DFT results

Formula; Space group; System; Theory; Remark; Result; measured
Cd2Li8As2Se3; No. 166; -; r²SCAN+rVV10; -; formation energy per atom -1.06 eV per atom; -
Nb9Ta3Cu13O36; No. 1; -; DFT (r2SCAN); -; V/N 13.7 Å³ per atom; -
PtCaSiO5; No. 2; -; hybrid DFT (HSE06); -; calculated bandgap 2.52 eV; -
strontium orthogermanate (Sr2GeO4); No. 139; chlorine at an interstitial site (Cl_i); r²SCAN, against HSE06's band edges; -; donor energy level below the bottom of the conduction band 2.75 eV; -
Ca2CuAsTe; P63/mmc; -; DFT (r2SCAN); -; electronic dielectric permittivity ε_el (r2SCAN meta-GGA) 9.31; -
GaMg2NaTe4; No. 7; -; r²SCAN+rVV10; -; "volumetric mass density 4.01 g/cm3; energy relative to competing phases 44 meV/atom; cohesion energy 3.05 eV per atom"; -
(100) Zr3GeO7 surface; No. 15; -; DFT (r2SCAN); -; ionisation energy 6.52 eV; -
Cr3Sb5O16; No. 15; -; r²SCAN+U; -; "weighted surface energy of the Wulff shape 0.83 J/m²; largest {hkl} Wulff area fraction 53 %; equilibrium crystal shape (ECS) flatness 2.36; elongation of the Wulff shape 1.16; formation energy E_f of 5 nm NPs -1.787 eV per atom"; -
Sc6MgC2O6; No. 225; -; r²SCANh; -; calculated bandgap 0.57 eV; -
LiCuZnGeS4; I-4; -; DFT (r2SCAN); -; "volumetric mass density 3.64 g/cm3; energy relative to competing phases 0 meV/atom; cohesion energy 3.63 eV per atom"; -
AlGaSiO5; No. 62; -; DFT (r2SCAN); -; "elastic shear modulus 84 GPa; elastic modulus (E) 217 GPa"; -
(001) Au2Ir2RhZr surface; No. 12; -; DFT (r2SCAN); -; adsorption energy of the undissociated H2O molecule with the r²SCAN meta-GGA -0.25 eV; -
AlInSe3; No. 169; -; r²SCAN+rVV10; -; "volumetric mass density 4.73 g/cm3; energy relative to competing phases -13 meV/atom; cohesion energy 3.74 eV per atom"; -
Sc2IF5; No. 123; -; DFT (r2SCAN); -; calculated bandgap 2.37 eV; -
MgBi2S4; No. 62; -; DFT (r2SCAN); -; incompressibility 40 GPa; -
WNb20K4O55; No. 83; -; DFT (r2SCAN); -; "volumetric mass density 3.78 g/cm3; energy relative to competing phases 70 meV/atom; cohesion energy 6.48 eV per atom"; -
GaSrSbO; No. 160; -; r²SCAN with spin-orbit coupling; -; "VBM spin splitting (r2SCAN) 0.000 meV; linear spin-splitting coefficient at the valence band maximum (r2SCAN) 0.00 eV Å; relative weight of the Rashba component in the r2SCAN valence-band-edge spin texture 0.00 %; r2SCAN spin splitting at the conduction band minimum 11 meV; linear-in-k spin-splitting parameter of the conduction band edge from r²SCAN 0.52 eV Å"; -
In9RbAs8Te2; No. 119; -; r²SCAN+rVV10; -; magnetic moment per atom 0.00 μ_B/atom; -
zircon-type calcium chromate; -; -; DFT (r2SCAN); -; "volumetric mass density 3.17 g/cm3; energy relative to competing phases -173 meV/atom; cohesion energy 5.35 eV per atom"; density 3.142 g/cm³ (chromatite, X-ray density from cell)
ScCsTe4; No. 125; -; r²SCAN+rVV10; -; formation energy per atom -0.99 eV per atom; -
IrMn3; No. 194; -; DFT (r2SCAN); -; "site magnetic moment (max.) 3.75 Bohr magnetons; μ_0M_s 0.83 T; spin polarization ratio at the Fermi energy (absolute value) 33 %; energy of the lowest non-ferromagnetic order relative to the ferromagnetic state -333 meV per magnetic atom"; IrMn3 (phase not stated): ordered moment 2.6 μB (for Mn)
Cu2Al; I4/mmm; -; DFT (r2SCAN); -; "volumetric mass density 6.95 g/cm3; energy relative to competing phases 11 meV/atom; cohesion energy 4.02 eV per atom; total DOS at the Fermi energy 0.22 per eV per atom"; -
Ti4Co7Si4; Fd-3m; -; DFT (r2SCAN); -; V/N 12.0 Å³ per atom; -
Zr16Hf4O37S; No. 1; neutral vacancy on the zirconium sublattice (V_Zr), Zr-rich; DFT (r2SCAN); -; defect formation enthalpy ΔH_f 0.60 eV; -
AlZn7Cu16PrGe7S32; No. 1; -; B3LYP; 4f levels left out; calculated bandgap 1.67 eV; -
Nb7Pd4Pt12Au4; C2/m; (001) surface; DFT (r2SCAN); -; specific surface energy 1.11 J/m²; -
Mo4Si7; No. 116; -; DFT (r2SCAN); -; formation energy per atom -0.30 eV per atom; -
zirconium(IV) nitride (Zr3N4); No. 65; -; DFT (r2SCAN); -; "volumetric mass density 5.80 g/cm3; energy relative to competing phases 228 meV/atom; cohesion energy 6.75 eV per atom; total DOS at the Fermi energy 0.20 per eV per atom"; Zr3N4 (cubic (c-Zr3N4), I-43d): density 7.15 g/cm³
Ru7Sr4Sb8; No. 12; -; SCAN; -; magnetic moment per atom 0.00 μ_B/atom; -
ZrMo3N6; P63/mcm; (0001) surface; DFT (PBEsol); -; specific surface energy 1.58 J/m²; -
In4GeS8; No. 216; -; DFT (r2SCAN); -; calculated bandgap 0.00 eV; -
Bi4CuNiMg2Dy2; No. 25; -; HSE06+D3; -; "volumetric mass density 9.45 g/cm3; energy relative to competing phases 23 meV/atom"; -